formula; case; method; remark; result
clean Si₀.₅Ge₀.₅(001)-(2×1) strained to Si (−2.0%); reaction SiH4(g) → SiH3* + H* (dissociative adsorption) at the two atoms of one dimer (bare Ge and bare Ge), 2.36 nm² slab cell; r2SCAN+rVV10; one random arrangement of the alloy; "d_Si-Ge (new bond, final state) 2.37 Å; d_H-Ge (new bond, final state) 1.54 Å"
otherwise H-terminated Si₀.₇₅Ge₀.₂₅(001)-(2×1), coherently strained to Si (−1.0% strain); reaction SiH2Cl2(g) → SiH2Cl* + Cl* (dissociative adsorption) at the two atoms of one dimer (bare Ge and bare Ge), 2.36 nm² slab cell; r2SCAN+rVV10; one random arrangement of the alloy; "d_Si-Ge (new bond, final state) 2.37 Å; d_Cl-Ge (new bond, final state) 2.19 Å"
clean Ge(001)-2x1 with its in-plane lattice constant changed by +1.5%; reaction SiH4(g) → SiH3* + H* (dissociative adsorption) at the two atoms of one dimer (bare Ge and bare Ge), 2.64 nm² slab cell; r2SCAN+rVV10; -; "d_Si-Ge (new bond, final state) 2.37 Å; d_H-Ge (new bond, final state) 1.54 Å"